Calculations on a free-standing (010) film of 6 cation layers cut from polar orthorhombic (Pca21) Hf0.5Zr0.5O2 (polar axis c, Hf and Zr in alternate planes, with 3 H2O taken up on each face per 27 Å² cell) with r²SCAN+rVV10 (remark: not checked against measurements; some molecules are loosely bound and turn easily; sensitive to the arrangement of H; the k-mesh can miss a band edge) yield an ionisation energy (face with the higher vacuum level) of 6.47 eV, an ionisation energy (face with the lower vacuum level) of 6.41 eV, an electron affinity (face with the higher vacuum level) of 1.85 eV and an electron affinity (face with the lower vacuum level) of 1.79 eV.